Calculated properties

CdSSe (Se content 56.25%)/InGaSb (In content 12.5%) heterojunction, strained to InAs (110) by HSE06 + SOC => valence-band edge of CdS$_{0.4375}$Se$_{0.5625}$ above that of In$_{0.125}$Ga$_{0.875}$Sb -1.71 eV, theoretical E$_{g}$(CdS$_{0.4375}$Se$_{0.5625}$) 1.55 eV, theoretical E$_{g}$(In$_{0.125}$Ga$_{0.875}$Sb) 0.487 eV
In0.9375Al0.0625As0.875Sb0.125/In0.6875Al0.0625Ga0.25As0.75Sb0.25 on GaSb(001) by HSE06 + SOC => valence-band edge of In$_{0.9375}$Al$_{0.0625}$As$_{0.875}$Sb$_{0.125}$ above that of In$_{0.6875}$Al$_{0.0625}$Ga$_{0.25}$As$_{0.75}$Sb$_{0.25}$ -0.102 eV, theoretical E$_{g}$(In$_{0.9375}$Al$_{0.0625}$As$_{0.875}$Sb$_{0.125}$) 0.250 eV
Ca$_{0.5}$Pb$_{0.5}$HfO$_{3}$/barium stannate heterojunction, strained to Ca$_{0.5}$Pb$_{0.5}$HfO$_{3}$ (001) by a dielectric-dependent hybrid + SOC => valence-band edge of Ca$_{0.5}$Pb$_{0.5}$HfO$_{3}$ above that of BaSnO$_{3}$ 1.62 eV, theoretical E$_{g}$(Ca$_{0.5}$Pb$_{0.5}$HfO$_{3}$) 4.39 eV, theoretical E$_{g}$(BaSnO$_{3}$) 3.45 eV
K$_{0.5}$Ag$_{0.5}$SbO$_{3}$/potassium tantalate heterojunction, strained to NaTaO$_{3}$ (001) by a dielectric-dependent hybrid + SOC => valence-band edge of K$_{0.5}$Ag$_{0.5}$SbO$_{3}$ above that of KTaO$_{3}$ 0.734 eV, theoretical E$_{g}$(K$_{0.5}$Ag$_{0.5}$SbO$_{3}$) 1.20 eV, theoretical E$_{g}$(KTaO$_{3}$) 3.87 eV
GaAsP (P content 50%)/magnesium sulfide heterojunction, strained to Ge (110) by HSE06 + SOC => valence-band edge of GaAs$_{0.5}$P$_{0.5}$ above that of MgS 2.51 eV, theoretical E$_{g}$(GaAs$_{0.5}$P$_{0.5}$) 1.64 eV, theoretical E$_{g}$(MgS) 4.53 eV
SrSn$_{0.75}$Ti$_{0.25}$O$_{3}$/Sr$_{0.5}$Ca$_{0.5}$Zr$_{0.5}$Hf$_{0.5}$O$_{3}$ heterojunction, strained to SrSn$_{0.75}$Ti$_{0.25}$O$_{3}$ (001) by a dielectric-dependent hybrid + SOC => valence-band edge of SrSn$_{0.75}$Ti$_{0.25}$O$_{3}$ above that of Sr$_{0.5}$Ca$_{0.5}$Zr$_{0.5}$Hf$_{0.5}$O$_{3}$ 0.0509 eV, theoretical E$_{g}$(SrSn$_{0.75}$Ti$_{0.25}$O$_{3}$) 5.16 eV, theoretical E$_{g}$(Sr$_{0.5}$Ca$_{0.5}$Zr$_{0.5}$Hf$_{0.5}$O$_{3}$) 6.20 eV
ZnMgSe (Zn content 75%)/GeSn (Sn content 12.5%) heterojunction, strained to GaAs (110) by HSE06 + SOC => valence-band edge of Zn$_{0.75}$Mg$_{0.25}$Se above that of Ge$_{0.875}$Sn$_{0.125}$ -1.99 eV, theoretical E$_{g}$(Zn$_{0.75}$Mg$_{0.25}$Se) 2.55 eV, theoretical E$_{g}$(Ge$_{0.875}$Sn$_{0.125}$) 0.254 eV
β-Al$_{0.5}$In$_{0.5}$GaO$_{3}$/β-(Al$_{0.75}$In$_{0.25}$)$_{2}$O$_{3}$ heterojunction, strained to β-Al$_{0.5}$In$_{0.5}$GaO$_{3}$ (010) by a dielectric-dependent hybrid + SOC (remark: this method failed a lab check: barrier for holes) => valence-band edge of β-Al0.5In0.5GaO3 above that of β-(Al0.75In0.25)2O3 0.402 eV